Computed values

- LiHfSn (P6$_3$/mmc, no. 194): r²SCAN energy above competing phases 42 meV/atom
- Ta$_3$CP (Cmcm, no. 63): r²SCAN energy above competing phases 74 meV/atom, states at Fermi level 0.48 per eV per atom
- Mn7S2Cl10 (P-3m1): r²SCAN+U+rVV10 energy above competing phases 2 meV/atom
- YFe$_2$AsN (Cmcm, no. 63): r²SCAN energy above competing phases 27 meV/atom, states at Fermi level 0.27 per eV per atom
- ZrAuIn (F$\bar{4}$3m, no. 216): GGA-PBE energy above competing phases -26 meV/atom
- CsBaI$_3$ (Pnma, no. 62): r²SCAN+rVV10 energy above competing phases 25 meV/atom
- Mg2NiH4 (C2/c): r²SCAN+rVV10 energy above competing phases -53 meV/atom
- (HCl)(AsCl$_4$)(Cl$_2$)Cl (P$\bar{1}$, no. 2): r²SCAN+rVV10 energy above competing phases 35 meV/atom
- KMnHO (Cc, no. 9): r²SCAN+rVV10 energy above competing phases 23 meV/atom
- CaPdCl$_4$ (P$\bar{4}$2$_1$m, no. 113): r²SCAN+rVV10 energy above competing phases 86 meV/atom
- CsAg$_3$Se$_2$ (C2/m, no. 12): r²SCAN+rVV10 energy above competing phases 34 meV/atom
- ZnBe$_2$O$_3$ (Cmc2$_1$, no. 36): r²SCANh energy above competing phases 21 meV/atom